Compound, Symmetry, Functional, Remark, ΔE_f [eV/atom], experiment
Ge6SnSSe6, R3m, TM, doubtful: it includes the strain energy of another functional's geometry, -0.23, -
NaClF6, R-3m, DFT-r2SCAN, -, -1.14, -
Mo5RuGe2, P-4m2, OFR2, doubtful: it includes the strain energy of another functional's geometry, -0.07, -
CaSbAsO6, P312, DFT-r2SCAN, -, -2.04, -
Ag7Cu2, I4/mmm, DFT (LDA), doubtful: it includes the strain energy of another functional's geometry, 0.08, -
Sr3Mg4Y, P4/mmm, DFT-HSE06, -, -0.05, -
In2PdHg2Cl8, C2/m, DFT-HSE06, doubtful: it includes the strain energy of another functional's geometry, -0.77, -
gamma-yttrium disilicate, -, DFT-HSE06, doubtful: it includes the strain energy of another functional's geometry, -3.44, -
C15 NbCo2, -, DFT-HSE06, -, 0.41, formation enthalpy = -13.7 kcal/mol (298 K)
GdRuGe2, P21/m, MS-B86bl, doubtful: it includes the strain energy of another functional's geometry, -0.67, -
CoNiAg6, Cmmm, DFT-PBEsol, -, 0.25, -
K3Tl3H4F2, C2, DFT-r2SCAN, -, -0.76, -